DFT results

With DFT-PBEsol, we obtain for Br₆HgK₂Mg (space group P4/mmm, tetragonal) (4.5 GPa) a lattice constant a of 5.169 Å, a lattice constant c of 10.46 Å, a density of 4.652 g/cm³, a mean distance to the nearest neighbour of 2.758 Å and a mean distance from the Mg site to its 6 nearest neighbours of 2.557 Å. With rev-vdW-DF2, we obtain for C₂GeSi₃ (space group P3m1, trigonal) a lattice constant a of 3.035 Å, a lattice constant c of 20.85 Å, a density of 3.611 g/cm³ and a mean distance to the nearest neighbour of 1.984 Å.